Crystal & Symmetry & Case & Method & Remark & Result \\
\hline
NaAuF4 & I4/mcm & - & GGA-PBE & doubtful & conduction-band effective mass 2.51 mₑ \\
GeSi₅N₈ & R3̄m, No. 166 & 6 GPa & GGA-PBE & - & calculated Eg^dir 2.538 eV \\